Within HSE06, Sr2TiRuO6 in I4/m (+2.4% biaxial strain in the (001) plane) is found to have a highest spin magnetic moment among all atomic sites of 1.494 μB.
Within HSE06@PBE, O2Sn in Cc is found to have a calculated bandgap of 3.7 eV. Measurements on O2Sn (phase not stated) find a band gap of 3.6 eV (bulk, approximate).
Within AM05, hexagonal WC in P-6m2 is found to have a lowest zone-centre optic mode frequency (negative when imaginary) of 601.4 cm⁻¹.
SSe7Sn2Ti2 in P3m1 (+1.6% axial strain in the [11-20] direction) was studied in rev-vdW-DF2, where its elastic strain energy equals 1.564 meV/atom and its σ_uniaxial (tensile > 0) equals 1.363 GPa.
Within PET-OMAD-S (machine-learned potential), Hg3MgTe5Zn in Imm2 (+0.75% isotropic strain within the (100) plane) is found to have a V/N of 33 Å3/atom.
Within SevenNet-l3i5+D3(BJ) (machine-learned potential), Al2GaN3 in Immm (-1% isotropic strain within the (001) plane) is found to have an elastic strain energy of 3.148 meV/atom and an average in-plane normal stress (+ tensile, − compressive) of -5.963 GPa.
Within r2SCAN, Pb3Hg2Se5 in C2/m (remark: doubtful: the gap is so narrow that the bands may be inverted) is found to have a hole eff. mass (directional harmonic avg.) of 0.477 m_e.
Within r2SCAN, FeMnO6P2 in R3m is found to have a highest spin magnetic moment among all atomic sites of 4.274 μB.
AgAlCu in P3m1 (+2.4% axial strain in the [0001] direction) was studied in PBEsol, where its lattice parameter along the a axis equals 2.792 angstrom, its c equals 6.562 angstrom, its crystallographic density Dx equals 7.438 g/cm^3, its ⟨dNN⟩ equals 2.634 angstrom, its shortest Al–X distance (X in the first shell) equals 2.573 angstrom and its d_max from Al to its first coordination shell equals 2.826 angstrom.
westerveldite (AsFe) was studied in LAK, where its highest spin magnetic moment among all atomic sites equals 2.130 μB. When it is measured, the ordered moment is 0.5 μB (MnP type, for Fe, double helix magnetic order).
PbSSnTe in R3m (-0.5% isotropic strain within the (0001) plane) was studied in PBEsol, where its lattice parameter along the a axis equals 4.291 angstrom, its c equals 21.15 angstrom, its crystallographic density Dx equals 7.174 g/cm^3, its ⟨dNN⟩ equals 2.971 angstrom, its shortest Sn–X distance (X in the first shell) equals 2.897 angstrom and its d_max from Sn to its first coordination shell equals 3.118 angstrom.
AlN8ScY6 in C2/m was studied in revPBE (remark: doubtful: the gap is so narrow that the bands may be inverted), where its electron band mass equals 0.20 m_e.
Within vdW-DF-C09, ReS3TeTi in P3m1 is found to have a near-Fermi-level density of states (DOS, window half-width ≈ 0.2 eV) of 0.800 states/eV per atom.
Within PBEsol, Cd5S2Se4Zn in P3m1 is found to have a hole eff. mass (directional harmonic avg.) of 0.233 m_e.
CuLa2PdSb4 in P-4m2 (+1.5% isotropic strain within the (001) plane) was studied in PBEsol, where its V/N equals 25 Å3/atom.
Within optB88-vdW, S5TaV in Pmm2 is found to have a V/N of 24 Å3/atom.